Computed values

compound; case; theory; remark; core-level O 1s binding energy (from the vacuum level of the adsorbate-free surface, calibrated to one measured line) [eV]; core-level O 1s binding-energy shift (relative to the substrate's own line) [eV]
α-cristobalite SiO2 (101) with silanol number αOH = 4.9 nm⁻² (single silanols); "O atom (in C9H22O4V; bonded to H and V; accepting 2 H bonds from O, donating an H bond to O) of the adsorbed product of the step O-H* + VO(OiPr)3 → O-V(OH)(OiPr)3*, θ = 0.61 nm⁻²"; PBEsol ΔSCF on r2SCAN+rVV10 geometries; "its lab check passed, but had no case like this; the product may have lower forms"; 537.11; -0.83